Computed values

* Pd4Ag2MgZn (P4/mmm): DFT-PBEsol average DOS within approximately ±0.2 eV of the Fermi level 0.274 states/eV per atom